Simulation summary

- 4H-carborundum, N_C center (site 2 of 2), under -1% of biaxial strain in the (0001) plane, 1 in 16: DFT (r2SCAN) (remark: doubtful) net spin moment of the cell 0.187 μB, largest spin moment on one atom 0.013 μB
- CaAgAs (space group No. 189): DFT (PBEsol) formation energy -0.81 eV per atom
- SnSiO4 (space group P21/c): DFT (PBEsol) static dielectric constant 15.1
- B6N3SbP2 (space group No. 157): PET-OMAD-S (machine-learned potential) formation energy 0.01 eV per atom
- cadmium metastannate(001) surface (space group No. 12), 21.1 Å film: SevenNet-l3i5 (machine-learned potential) surface energy 0.84 J/m²
- GeSb2Se2Te2 (space group No. 160), neutral V_Se center (next to 3 Sb), 28-atom cell: DFT (PBE) theoretical gap between filled and empty levels 0.075 eV
- titanium disilicide, (001) film, about 9 Å thick, with Ta for the outermost Ti: DFT (PBE) mean distance to the nearest neighbour 2.562 Å, height between the outermost atoms 6.654 Å, distance from a replaced site to the nearest atom of the rest of the film 2.542 Å
- MoVS4 (space group P-6m2), As substituting for S (next to 3 Mo), 1 in 16: MACE-MPA-0 (machine-learned potential) (remark: doubtful: it includes the strain energy of another functional's geometry) substitution energy 1.44 eV